Computed values

Si(100)-(2×1), with one F on each dimer atom, etch step F2(g) → F (on a further Si) + F (on a further Si and a further Si), with the surface's Si-Si parted (the first reaction of F2 near the Si-Si back bond of (*Si)SiF3; once the site has reacted with 2 F2), 1.18 nm² cell / transition-state theory on HSE06-D3(BJ)//r²SCAN+rVV10 (remark: r2SCAN+rVV10 missed its lab check on barriers; a lower path may exist; another bond may react more easily; the saddle may be that of another motion) / log10 of the rate per empty site in s⁻¹ for gas-phase reactant at 1 Torr crossing the barrier at 25 °C: 0.4 / log10 of the rate per empty site in s⁻¹ for gas-phase reactant at 1 Torr crossing the barrier at 250 °C: 1.6 / log10 of the rate per empty site in s⁻¹ for gas-phase reactant at 1 Torr crossing the barrier at 600 °C: 2.4
Cu (Fm-3m, #225), freestanding 5.06-nm-thick (110)-oriented thin film, 40 monolayers, 300 K, transport along [1-10], projected onto atomic spheres / r²SCAN / proportion of the total ballistic conductance G_bal in atomic plane 13, counting from the top: 2.5 % / proportion of the total ballistic conductance G_bal in atomic plane 14, counting from the top: 2.5 % / proportion of the total ballistic conductance G_bal in atomic plane 15, counting from the top: 2.5 % / proportion of the total ballistic conductance G_bal in atomic plane 16, counting from the top: 2.5 % / proportion of the total ballistic conductance G_bal in atomic plane 17, counting from the top: 2.5 % / proportion of the total ballistic conductance G_bal in atomic plane 18, counting from the top: 2.5 %
YNiAl3 (Pnma), r2SCAN structure, axes b < a < c / r²SCAN+SOC / ballistic conductance per unit area across the (001) plane: 0.226 ×10¹⁵ S/m² / ballistic conductance per unit area across the (100) plane: 0.278 ×10¹⁵ S/m² / ballistic conductance per unit area across the (010) plane: 0.594 ×10¹⁵ S/m² / ballistic conductance per unit area across the (110) plane: 0.546 ×10¹⁵ S/m² / ballistic conductance per unit area across the (101) plane: 0.272 ×10¹⁵ S/m² / ballistic conductance per unit area across the (011) plane: 0.563 ×10¹⁵ S/m²
cyclo[CH(SiH3)CHCHCHCH] adsorbed on the Ni-terminated (100) surface of δ-Ni2Si (lattice axes b < a < c) / detailed balance with unit sticking on r²SCAN+rVV10//rev-vdW-DF2 (remark: the same calculation in rev-vdW-DF2 missed its lab check on binding energies) / log10 of the desorption rate constant in s⁻¹ at 200 °C: -17.5 / log10 of the desorption rate constant in s⁻¹ at 300 °C: -11.0 / log10 of the desorption rate constant in s⁻¹ at 400 °C: -6.5
substrate-free Hf0.5Zr0.5O2 film 5 cation layers thick, cut parallel to the (-111) plane of the monoclinic P21/c crystal, 1 H2O adsorbed on each side of the slab per 44 Å² cell, alternating Hf and Zr cation planes / r²SCAN+rVV10 (remark: not checked against measurements; sensitive to the arrangement of H) / interlayer relaxation between cation layers 1 and 2 relative to the bulk (numbered from the surface with the higher vacuum level): 0.4 % / interlayer relaxation between cation layers 2 and 3 relative to the bulk (numbered from the surface with the higher vacuum level): 0.5 % / interlayer relaxation between cation layers 3 and 4 relative to the bulk (numbered from the surface with the higher vacuum level): 0.5 % / interlayer relaxation between cation layers 4 and 5 relative to the bulk (numbered from the surface with the higher vacuum level): 0.3 %
La-doped wurtzite AlN with La on 16.7% of cation sites, relaxed lattice parameters and positions (zero stress), one Al40La8N48 SQS, no configurational averaging / r²SCAN+rVV10 (remark: this method missed its lab check) / electromechanical coupling coefficient k_t²: 3.7 %
wurtzite GaN with Mg on 8.33% of the cation sites and Si on 8.33% of the cation sites, stress-free, one quasi-random Ga40Mg4Si4N48 cell / LDA (remark: not checked against measurements) / unit-cell parameter a: 3.146 Å / lattice parameter c: 5.127 Å
free-standing (111) slab of polar orthorhombic (Pca21) ZrO2 with 5 cation layers, polarized along c, with F⁻ adsorbates on the positive surface and fluorine substituted for oxygen on the negative, each at a coverage of 1 per 46 Å² / one-shot HSE06 on r²SCAN+rVV10 orbitals and geometries (remark: not checked against measurements; the k-mesh can miss a band edge) / ionization energy I at the face with positive polarization charge: 8.10 eV / ionization energy of the negative polar surface: 7.75 eV / electron affinity (EA) on the face with positive polarisation charge: 2.62 eV / depth of the conduction band minimum below the vacuum level of the negative polar face: 2.27 eV / theoretical band gap (counting any surface states): 5.48 eV
third intermediate in the aqueous cleavage of the Ge-O bond of Ge(OH)F2-OGe(OH)3 (a cluster model of GeO2) by OH⁻, 3 further explicit waters, etchant at 1 mol/L, associative path; at this point: adduct / B3LYP-D4/C-PCM / interatomic distance r(Ge-O) for the bond to the departing group: 1.791 Å
gas-phase ion-pair dissociation e⁻ + SiH4 → SiH3⁺ + H⁻ + e⁻ / B2GP-PLYP-D3(BJ)//ωB97X-D3(BJ) (remark: not checked against measurements) / thermochemical threshold at 0 K: 11.33 eV
Ru (P6_3/mmc, #194), freestanding 1.17-nm-thick (10-10)-oriented thin film, 10 atomic planes, Ru termination top and bottom with bulk-truncated d12 = 0.78 Å, ordered N adsorption on the top side, coverage 8.7 atoms/nm², 300 K, I ∥ [0001] / r²SCAN (remark: not checked against measurements; magnetic here, unlike the bulk, perhaps spuriously; functionals differ widely on its moments) / ballistic conductance per unit width: 13.1 G₀/nm / ballistic conductance per unit area: 0.867 ×10¹⁵ S/m² / per-area ballistic conductance ratio (G/A)/(G/A)_bulk: 0.516 / conductivity ratio σ/σ_bulk assuming equal, constant relaxation times: 0.257 / majority-spin ballistic conductance fraction G_maj/(G_maj + G_min): 54 % / ballistic conductance normalized to the clean-film value in the same crystallographic direction: 0.808
amorphous In-Ga-Zn oxide (In:Ga:Zn = 2:3:1), O atom (bonded to 1 In, 2 Ga and 1 Zn; 3.45 Å from the defect) at interstitial H (charge -1; as H on metal; nearest metals Ga at 1.6 Å, In at 2.2 Å, Ga at 3.0 Å, Zn at 3.0 Å and Ga at 3.3 Å) / r²SCAN (remark: such values missed their lab check; a learned potential made the glass; usually not the lowest form at this charge; includes a lasting rearrangement of the glass) / C_Q(¹⁷O): 4.17 MHz / ηQ: 0.70
the gas-phase dissociative ionization e⁻ + tBuCOOH → tBu + HOCO⁺ + 2 e⁻, parent molecule: pivalic acid / ωB97M-V//ωB97X-D3(BJ) / thermochemical threshold at 0 K: 11.82 eV
zinc-blende SiGe (F-43m), B on Si's site next to a vacancy of Si, an ordered alloy, charge 0, spin 1/2, about Cs symmetry, nucleus: Si with 4 Ge at 2.41 Å, 6.1 Å from the atom with the most spin / DD-PBE0 on HSE06 geometries (remark: the isotropic part lacks core polarization) / ²⁹Si Fermi contact term: -10.4 MHz / ²⁹Si anisotropic hyperfine parameter b (with A∥ = a + 2b): -1.71 MHz
amorphous SiO2 surface bearing 4.1 OH groups per nm², reaction O-H* + SiMe2(nBu)(NMe2) → O-SiMe2(nBu)* + HNMe2 (SiMe2(nBu)(NMe2) = butyl(dimethylamino)dimethylsilane), slab cell with a surface area of 1.45 nm² / optB88-vdW//r²SCAN+rVV10 (remark: not checked against measurements; one patch of a glass that a learned potential made; the gaseous product is hardly bound there; the slab has a lower form) / reaction energy with the products still adsorbed, referenced to the separated reactants: -1.43 eV
m-HfO2, Mo_{Hf} center, charge +2, defect conc. 1E20 cm-3, w/o free-carrier scattering / HSE06 (partly with r²SCAN force constants) + T-matrix and Boltzmann transport (remark: the same calculation in r2SCAN missed its lab check on dopants that give free carriers; the defect's scattering is probably a little low; the host's anharmonic force constants fit less well than usual) / average inverse relaxation time for phonon-defect scattering at 1.5 THz: 1.8 ns⁻¹ / average inverse relaxation time for phonon-defect scattering at 2 THz: 6.5 ns⁻¹ / average inverse relaxation time for phonon-defect scattering at 3 THz: 39 ns⁻¹ / average inverse relaxation time for phonon-defect scattering at 4 THz: 58 ns⁻¹ / average inverse relaxation time for phonon-defect scattering at 6 THz: 77 ns⁻¹ / average inverse relaxation time for phonon-defect scattering at 8 THz: 120 ns⁻¹
TaN (P-6m2, #187), Ru_{i} center / r²SCAN / Bader charge on Ru: -0.63 e / magnetic moment on the Ru atom: 0.0 μ_B / Ω_rel: 23.3 Å^3 / shortest Ru-N interatomic distance: 1.92 Å / shortest Ru-Ta interatomic distance: 2.30 Å
amorphous Ga-Zn mixed oxide with a molar Ga-to-Zn ratio of 2:1, O atom (bonded to 2 Ga and 1 Zn at 1.83 to 2.05 Å), sample 2, generated by quenching, no defect introduced / HSE06 on r²SCAN geometries (remark: such values missed their lab check; a learned potential made the glass) / C_Q(¹⁷O): 4.98 MHz
rutile TiO2 with 2 Al for Ti and 1 O vacancy in 16 formula units, lowest arrangement found, (001) film at 0% biaxial strain, space group Fmm2, the ideal rutile cell's axes a ≤ b / LDA (remark: not checked against measurements; functionals disagree on whether it's polar; the cell is polar, so this may be a frozen ferroelectric's response; undoped rutile TiO2 comes out much too soft; includes local shifts around the defects) / ionic dipole moment per unit volume from formal charges: 7.9 μC/cm2
gaseous BBrI, name: bromoiodoboron / PBE0-D3(BJ)//ωB97X-D3(BJ) / adiabatic IP: 7.03 eV
alpha-Al2O3 (R-3c), F on O's site next to N on O's site, charge 0, atom: Al with 4 O at 1.80 to 2.00 Å, 1 N at 1.88 Å and 1 F at 2.26 Å, 1.9 Å from the defect / r²SCAN ΔSCF (remark: such values missed their lab check, which had only other elements) / Al 2p BE shift vs. pristine crystal: -0.44 eV / initial-state contribution to the Al 2p core-level shift relative to the perfect crystal: -0.37 eV / final-state contribution to the Al 2p core-level shift relative to the perfect crystal: -0.07 eV
(001)-oriented anatase TiO2 after surface hydroxylation (4.7 × 10¹⁴ terminal OH groups/cm²), O atom (in C2F3O2; bonded to C; accepting an H bond from O) of the adsorbed product of the step OH* + CF3COOH → O2CCF3* + H2O, at a coverage of 0.78/nm² / r²SCAN on r²SCAN+rVV10 geometries (remark: the real surface's full reconstruction is left out; the product may have lower forms) / Bader charge on O in the ground state: -1.15 e / Bader charge on O in the core-hole state, including the charge of the hole: -0.67 e / Bader electron gain ΔN of the adsorbate in response to core ionization (overestimates the transferred charge): 0.23
reaction Ir(OAc)(g) → Ir(g) + OAc(g) / B2GP-PLYP-D3(BJ)//ωB97X-D3(BJ) (remark: not checked against measurements; a ground state's spin is unsure) / ΔE_diss(0 K): 3.06 eV
aqueous cleavage of the Si-O bond of Si(CH2Cl)(OH)2-OSiH3 (a cluster model of a low-k film or a silane's monolayer) by F⁻, microsolvated by 3 extra waters, 1 mol/L etchant, associative route / B3LYP-D4/C-PCM (remark: this method missed its lab check) / Gibbs free energy rise ΔG (25 °C, between the two barrier-defining points of ωB97M-V): 77.1 kJ/mol
OH-terminated a-MoO3 (4.1 OH/nm²) as a model for molybdenum native oxide, reaction MoCl5 → MoCl4* + Cl* at a full inhibitor layer of aniline (bound by aniline + OH* → C6H6N* + H2O; 2.7 per nm²), less one molecule per cell,, slab cell with a surface area of 1.46 nm² / r²SCAN+rVV10 (remark: not checked against measurements; one patch of a glass that a learned potential made) / reaction energy with the products still adsorbed, referenced to the separated reactants: -1.73 eV
amorphous In-Ga mixed oxide with a molar In-to-Ga ratio of 1:1, O atom (bonded to 3 Ga; 2.66 Å from the defect) at an O vacancy holding one H (charge -1; as H on metal; the missing O was bonded to 2 In and 1 Ga; nearest metals In at 1.8 Å, In at 2.1 Å, Ga at 2.1 Å, In at 3.7 Å and Ga at 3.7 Å) / r²SCAN (remark: such values missed their lab check; a learned potential made the glass; metals trap two of the electrons, and in HSE06 such forms are almost never as stable as charge +1) / C_Q(¹⁷O): 6.12 MHz / ηQ: 0.49
gas-phase dissociative electron attachment e⁻ + LaMeCl2 → LaMeCl⁻ + Cl / r²SCAN-D4//ωB97X-D3(BJ) (remark: not checked against measurements) / thermochemical threshold at 0 K: 4.31 eV
gas-phase electron-impact dissociative ionization e + BH(OH)2 → B(OH)2⁺ + H + 2e / r²SCAN-D4//ωB97X-D3(BJ) (remark: not checked against measurements) / thermochemical threshold at 0 K: 11.20 eV
dissociative (e,2e) reaction of gas-phase NH2Cl leading to neutral NHCl and the H⁺ ion / ωB97M-V//ωB97X-D3(BJ) (remark: not checked against measurements) / thermochemical threshold at 0 K: 17.33 eV
4H-SiC(0001) surface with each topmost Si atom terminated by one H atom, etch step (*C)3SiH + H2O(g) → (*C)2SiH(OH) + *CH (H2O breaking the Si-C back bond), 0.98 nm² slab model / transition-state theory on rev-vdW-DF2//r²SCAN+rVV10 (remark: r2SCAN+rVV10 missed its lab check on barriers; on the hexagonally stacked one of this polytype's two terraces) / log10 reaction rate (s⁻¹ per free site, from gas, 1 Torr, 25 °C): -35.8 / log10 reaction rate (s⁻¹ per free site, from gas, 1 Torr, 250 °C): -19.6 / log10 reaction rate (s⁻¹ per free site, from gas, 1 Torr, 600 °C): -10.8 / log10 of the elementary-step rate constant in s⁻¹ from the adsorbed state at T = 25 °C: -29.7
gaseous SiF(OSiMe3), name: fluoro(trimethylsiloxo)silicon / ωB97M-V//ωB97X-D3(BJ) (remark: not checked against measurements) / adiabatic IP: 9.10 eV
an adatom of Cl on free-standing monolayer 1T-ZrS2 / dielectric-dependent range-separated hybrid r²SCAN (remark: such values missed their lab check) / ε(+/−) − Ev: 1.27 eV / Ec − ε(+/−): 1.58 eV / absolute (+1/-1) transition level (vacuum level = 0): -6.23 eV